K4Ca4Mn8Sn3Sb5 (P4mm), (001) surface
functional: r2SCAN meta-GGA
specific surface energy: 0.12 J m-2

monoclinic AsLiNiO4 (P2/c, monoclinic), (10-2) slab
functional: r2SCAN+U
specific surface energy: 0.59 J m-2

CuNi6O12 (I-4m2), (110) surface
functional: r2SCAN meta-GGA
specific surface energy: 0.84 J m-2

trigonal As2MoTe2 (P3m1, trigonal), (01-13) slab
functional: r2SCAN+rVV10
remark: may be polar
specific surface energy: 0.77 J m-2

Ca4Al2Ge2O10(O2) (P1), (111) surface
functional: r2SCAN+rVV10
remark: may be polar
specific surface energy: 1.37 J m-2

CaAu2Ga8 (I4/mmm), (102) surface
functional: DFT (PBEsol)
specific surface energy: 0.82 J m-2

D03 AlCu3, (110) slab
functional: r2SCAN meta-GGA
specific surface energy: 1.59 J m-2

orthorhombic NO2SrW (Pmma, orthorhombic), (001) slab
functional: r2SCAN meta-GGA
specific surface energy: 3.67 J m-2

monoclinic F6ORb2W (Cm, monoclinic), (11-1) slab
functional: r2SCAN+U+rVV10
specific surface energy: 0.15 J m-2

trigonal AgHf2LaN4 (P-3m1, trigonal), (01-13) slab
functional: r2SCAN meta-GGA
specific surface energy: 1.09 J m-2

tetragonal GeTe3 (P4/mmm, tetragonal), (111) slab
functional: r2SCAN+rVV10
remark: perhaps lowered by a distortion
specific surface energy: 0.31 J m-2

Zn3CoS4 (P-43m), (210) surface
functional: r2SCAN meta-GGA
specific surface energy: 0.77 J m-2

tetragonal BeNb2O8Si (I-4m2, tetragonal), (310) slab
functional: r2SCAN meta-GGA
specific surface energy: 1.17 J m-2

Pd6ZnBi (P4/mmm), (112) surface
functional: r2SCAN meta-GGA
specific surface energy: 1.16 J m-2

orthorhombic GeTa3 (Cmcm, orthorhombic), (001) slab
functional: r2SCAN meta-GGA
specific surface energy: 2.68 J m-2

Mg3VS4 (I4/mmm), (001) surface
functional: r2SCAN+rVV10
specific surface energy: 0.71 J m-2

tetragonal AuGa2Ge7Ir8Ta9 (I-4m2, tetragonal), (107) slab
functional: r2SCAN meta-GGA
remark: may be polar
specific surface energy: 2.29 J m-2

rhombohedral ordered Hg0.5Cd0.5Te (R3m, rhombohedral), (01-15) slab
functional: r2SCAN meta-GGA
remark: may be polar
specific surface energy: 0.28 J m-2

Ti2ReSi (Ama2), (011) surface
functional: DFT (PBEsol)
specific surface energy: 2.35 J m-2

In2Ga3O7 (P63/mmc), (0001) surface
functional: r2SCAN meta-GGA
specific surface energy: 0.14 J m-2

Cs2NiO4 (Pnma), (201) surface, no spin
functional: r2SCAN+U
specific surface energy: 0.58 J m-2

orthorhombic GeMgPt (Pnma, orthorhombic), (110) slab
functional: r2SCAN meta-GGA
specific surface energy: 1.05 J m-2

AuCu3-type In3Sc, (111) slab
functional: r2SCAN meta-GGA
specific surface energy: 0.58 J m-2

monoclinic ordered Mg0.25Cd0.5Zn0.25As (P21, monoclinic), (111) slab
functional: r2SCAN meta-GGA
specific surface energy: 0.55 J m-2